Compound  Symmetry  Functional  DOS near EF (about ±0.2 eV) [states/eV per atom]  Fermi-surface average of vF [10⁵ m/s]  Drude ħω_p (rms average over x, y and z) [eV]  in-plane Drude plasma frequency [eV]  c-axis Drude plasma frequency [eV]  Orientation-averaged ρλ product [10⁻¹⁶ Ω m²]
AuAg2In  I-4m2, no. 119  BEEF-vdW  0.317  11.97  8.101  7.941  8.410  9.382